When Mg_Zr in monoclinic ZrO2 (P21/c, #14) (defect charge 0, C1 point symmetry) is calculated with r²SCAN, the average Mg–O bond length over 4 bonds to the defect Mg is 2.073 angstrom, the oxygen–oxygen bond distance in the defect centre is 1.488 angstrom and the total spin magnetic moment is 0 μB.